Simulation summary

We ran HSE06 on an As vacancy near the interface of pseudomorphic In0.5Al0.5As on In0.5Ga0.5As(001) (0.7 Å into the In0.5Ga0.5As from interface 1, at a site bonded to 1 Al + 1 Ga + 2 In) (remark: one site in one model; this method missed its lab check) and found that its isotropic hyperfine coupling constant A_iso of the 69Ga nucleus with the most spin density, charge state 0 is 2001.7 MHz. When Si on Ga's site with added H near the interface of Al2O3 on Al0.25Ga0.75N(0001) (3.4 Å deep in Al0.25Ga0.75N, interface 1, Ga-face (0001) Al0.25Ga0.75N/Al2O3) is calculated with HSE06 (remark: one site in one model; the passivant doesn't stay bonded at the defect; this method missed its lab check), the isotropic hyperfine coupling constant A_iso of the 69Ga nucleus with the most spin density, charge state +1 is 3088.3 MHz.